Simulation summary

Q: What does r2SCAN give for D022 VNi$_{3}$ (300 K)?
A: The frequency at which the normalised accumulated lattice thermal conductivity reaches 50% is 157 cm-1 and the frequency at which the normalised accumulated lattice thermal conductivity reaches 90% is 228 cm-1.

Q: What does r2SCAN give for K2SrP4O12 [I-4] (at 300 K)?
A: The frequency at which the normalised accumulated lattice thermal conductivity reaches 50% is 44 cm-1 and the frequency at which the normalised accumulated lattice thermal conductivity reaches 90% is 177 cm-1.

Q: What does r2SCAN+rVV10 give for silver sulfide (AgS$_{2}$) [C2/m, #12] (300 K)?
A: The frequency at which the normalised accumulated lattice thermal conductivity reaches 50% is 46 cm-1 and the frequency at which the normalised accumulated lattice thermal conductivity reaches 90% is 82 cm-1.

Task: estimate the r2SCAN+rVV10 result for Sc2TeS2 [Immm] (at 300 K).
Answer: frequency at which the normalised accumulated lattice thermal conductivity reaches 50% 63 cm-1 and frequency at which the normalised accumulated lattice thermal conductivity reaches 90% 183 cm-1

Q: What does r2SCAN give for lanthanum manganese zirconium sulfide (La$_{2}$MnZrS$_{6}$) [P2$_{1}$/c, #14] (300 K)?
A: The frequency at which the normalised accumulated lattice thermal conductivity reaches 50% is 41 cm-1 and the frequency at which the normalised accumulated lattice thermal conductivity reaches 90% is 130 cm-1.

Task: estimate the r2SCAN result for InBS$_{2}$ [R$\bar{3}$m, #166] (300 K).
Answer: frequency at which the normalised accumulated lattice thermal conductivity reaches 50% 172 cm-1 and frequency at which the normalised accumulated lattice thermal conductivity reaches 90% 323 cm-1

Task: estimate the r2SCAN result for strontium calcium platinum oxide (Sr$_{2}$CaPtO$_{6}$) [P2$_{1}$/c, #14] (600 K).
Answer: frequency at which the normalised accumulated lattice thermal conductivity reaches 50% 53 cm-1 and frequency at which the normalised accumulated lattice thermal conductivity reaches 90% 142 cm-1

Q: What does r2SCAN+rVV10 give for VP2S6 [P1] (at 300 K)?
A: The frequency at which the normalised accumulated lattice thermal conductivity reaches 50% is 55 cm-1 and the frequency at which the normalised accumulated lattice thermal conductivity reaches 90% is 107 cm-1.

Task: estimate the r2SCAN result for Sc3GaO6 [R-3] (at 600 K).
Answer: frequency at which the normalised accumulated lattice thermal conductivity reaches 50% 88 cm-1 and frequency at which the normalised accumulated lattice thermal conductivity reaches 90% 234 cm-1

Task: estimate the r2SCAN result for β-HfB$_{2}$O$_{5}$ (300 K).
Answer: frequency at which the normalised accumulated lattice thermal conductivity reaches 50% 68 cm-1 and frequency at which the normalised accumulated lattice thermal conductivity reaches 90% 245 cm-1

Q: What does r2SCAN give for magnesium zirconium oxide (MgZr$_{2}$O$_{5}$) [Cmcm, #63] (300 K)?
A: The frequency at which the normalised accumulated lattice thermal conductivity reaches 50% is 59 cm-1 and the frequency at which the normalised accumulated lattice thermal conductivity reaches 90% is 185 cm-1.

Task: estimate the r2SCAN result for Ba$_{3}$Rh(CN)$_{3}$ [P6$_{3}$/m, #176] (300 K).
Answer: frequency at which the normalised accumulated lattice thermal conductivity reaches 50% 34 cm-1 and frequency at which the normalised accumulated lattice thermal conductivity reaches 90% 88 cm-1

Task: estimate the r2SCAN result for BaCdPF [P4/nmm, #129] (300 K).
Answer: frequency at which the normalised accumulated lattice thermal conductivity reaches 50% 49 cm-1 and frequency at which the normalised accumulated lattice thermal conductivity reaches 90% 103 cm-1

Task: estimate the r2SCAN+rVV10 result for wurtzite aluminum antimonide (600 K).
Answer: frequency at which the normalised accumulated lattice thermal conductivity reaches 50% 55 cm-1 and frequency at which the normalised accumulated lattice thermal conductivity reaches 90% 100 cm-1

Q: What does r2SCAN+rVV10 give for Sn$_{3}$TeSe$_{8}$ [R$\bar{3}$m, #166] (600 K)?
A: The frequency at which the normalised accumulated lattice thermal conductivity reaches 50% is 35 cm-1 and the frequency at which the normalised accumulated lattice thermal conductivity reaches 90% is 85 cm-1.

Task: estimate the r2SCAN+U result for MgNiP$_{2}$O$_{7}$ [P$\bar{1}$, #2] (300 K).
Answer: frequency at which the normalised accumulated lattice thermal conductivity reaches 50% 76 cm-1 and frequency at which the normalised accumulated lattice thermal conductivity reaches 90% 212 cm-1